First-principles data

Crystal	Case	Method	Remark	Result
a free-standing (101) film of 8 cation layers cut from polar orthorhombic (Pca21) HfO2	polar axis c, with 1 × (O replaced by NH) on each face per 36 Å² cell	r2SCAN+rVV10	not checked against measurements; it may have no barrier to the lower form; only metastable	effective coordination number in cation layer 7, counted from the positively polarized surface 6.3; effective coordination number in cation layer 8, counted from the positively polarized surface 5.1
a-In–Ga–Zn–O with cation ratio In:Ga:Zn = 4:2:3	O atom (bonded to 3 In at 2.07 to 2.16 Å), defect-free quenched configuration #6	r²SCAN	such values missed their lab check; a learned potential made the glass	¹⁷O quadrupole coupling C_Q (eQV_zz/h) 4.99 MHz; ηQ 0.71